BeTe2Zn (P-4m2), +1.5% uniaxial strain along [001], other dimensions held / hybrid DFT (HSE06) / calculated band gap 2.51 eV
ordered MgCuAs0.75P0.25 (I4mm) / hybrid DFT (HSE06) (remark: doubtful) / calculated band gap 0.27 eV
ordered Mg0.5Zn0.5Se (P-4m2) / DD-r2SCANH / calculated band gap 3.43 eV
AlGa4In2P7 (Imm2), +2% uniaxial strain along [100], other dimensions held / HISS / calculated band gap 2.18 eV
InNV2 (P63/mmc) / DFT-PBEsol / calculated band gap 0.00 eV
PSc2Se (P4/mmm), on the lattice of Sc2AsSe / hybrid DFT (HSE06) / calculated band gap 0.00 eV
SrPdSi (P63/mmc) / optPBE-vdW / calculated band gap 0.00 eV
AgAlSc (Amm2) / rVV10 / calculated band gap 0.00 eV
HfMo (Fd-3m) / hybrid DFT (HSE06) / calculated band gap 0.00 eV
ordered Mo0.75W0.25O2 (Pm-3m) / hybrid DFT (HSE06) (remark: doubtful: the cells may be in different spin or electronic states, so their differences needn't come from the stated change) / calculated band gap 1.70 eV
As3In6NP2 (P3m1), +2% biaxial strain in the (0001) plane, other dimensions held / r2SCAN+D3(BJ)-ATM / calculated band gap 0.00 eV
CuHg2ScSe4 (I-4) / GW (G₀W₀@r2SCAN) / calculated band gap 1.01 eV